formula  symmetry  case  method  remark  result
Zn5Cd2S5Se2  R3m  antimony incorporated on the selenium sublattice (next to 1 Cd and 3 Zn), dopant: Sb, 25%  r2SCAN meta-GGA  -  lattice parameter a 3.951 Å; c lattice constant 69.40 Å; average of the 4 shortest interatomic distances from the doping site 2.680 Å; volumetric strain based on volume per atom 1.308 %
CdAg3KC6N6  P312  neutral interstitial hydrogen atom, 34-atom cell, μi = μi(pure element)  DFT (PBEsol)  doubtful: the cell isn't fully relaxed  defect formation enthalpy ΔHf 1.36 eV
Pd3AgCu2 intermetallic  P-3m1  (10-10) surface, 7.1 Å thin film  HSE06 hybrid DFT  doubtful: it includes the strain energy of another functional's geometry  surface energy 1.40 J/m^2
stannite-type SnZnCu2S4  -  calcium incorporated on the tin sublattice, 1 of 4 replaced  HSE06 hybrid DFT  -  ΔE_sub -0.42 eV
Sc4PdNi2Zn intermetallic  R-3m  manganese incorporated on the scandium sublattice (next to 4 Ni, 1 Pd and 3 Zn), 1 of 16 replaced  r2SCAN+rVV10  doubtful: it includes the strain energy of another functional's geometry  ΔE_sub 0.75 eV
Th2N2S(11-20) surface  P-3m1  15.9 Å thin film  r2SCAN meta-GGA  -  electron affinity χ 1.93 eV
Cd3SSe2(10-10) surface  P63mc  3.7 Å thin film  DFT (PBEsol)  -  surface energy 0.28 J/m^2
ZnMgSi2P4  I-4  gold incorporated on the zinc sublattice, 1 of 5 replaced  MVS  -  net magnetic moment of the simulation cell (spin only) 0.996 μB; highest spin moment of any atom 0.227 μB
TaIr  Pmma  (001) surface, 9.6 Å film  r2SCAN+SOC  doubtful: it includes the strain energy of another functional's geometry  surface energy 2.45 J/m^2
Zn5CdS5Se  Cm  neutral vacant sulfur site (site 4 of 5), 36-atom cell, μi = μi(pure element)  PET-MAD-S 1.6 (machine-learned potential)  -  defect formation enthalpy ΔHf 4.10 eV
Rh2NiZn3 intermetallic  P-3m1  (10-10) surface, 3.6 Å thin film  DFT (PBEsol)  -  calculated bandgap energy 0.00 eV
LiH2SeI  Pmma  neutral lithium interstitial, 40 atoms per supercell  PBEsol+D3(BJ)  -  net magnetic moment of the simulation cell (spin only) 1 μB; highest spin moment of any atom 0.161 μB
La6Te3SeS2(010) surface  C2/m  19.3 Å thin film  r2SCAN meta-GGA  -  E_vac − EF 2.38 eV
Sc12InAl3  P4/mmm  Tl substituting for Al (site 2 of 2), 1 in 6  DFT (PBEsol)  -  ΔE_sub 0.07 eV
Mg2Rh2Zn intermetallic  P4/mbm  -  DFT (PBEsol)  -  incompressibility 110 GPa
PtAu  Cmmm  (100) surface, 6.9 Å film  HSEsol  -  E_vac − EF 4.88 eV
TiMo3 intermetallic  Cmmm  -  r2SCAN meta-GGA  -  lattice parameter a 3.159 Å; b lattice parameter 4.504 Å; c lattice constant 8.842 Å
diamond cubic Si  Fd-3m  (311) surface, 9.8 Å film, hydrogen-capped  DFT-LDA  doubtful: it includes the strain energy of another functional's geometry  excess energy per unit surface area vs. the bulk and free H2 molecules 0.257 J/m^2
scandium zirconium nitride (ScZrN)  P3m1  oxygen incorporated on the nitrogen sublattice, 1 of 9 replaced  r2SCAN+D3(BJ)-ATM  -  ΔE_sub -1.88 eV
La3Pd intermetallic  Pnma  -  r2SCAN+SOC  -  cell volume per atom 32.3 Å³ per atom
YSc2Sb3  I4/mmm  -  r2SCAN-L  doubtful: it includes the strain energy of another functional's geometry  formation energy -1.12 eV/atom
Pd4AgSn  C2/m  (100) surface, 16.8 Å film  r2SCAN meta-GGA  -  surface energy 1.48 J/m^2
Y3CuZn2  P4/mmm  (101) surface, 13.2 Å film  r2SCAN meta-GGA  -  surface energy 1.39 J/m^2
Ag2Zn2Sn intermetallic  P4/mbm  -  DFT (PBEsol)  -  cell volume per atom 17.7 Å³ per atom